ordered LiTa0.5Nb0.5O3 (R3, #146), (0001) in-plane biaxial strain of +1% by GGA-PBEsol → volume per atom 10.7 Å^3/atom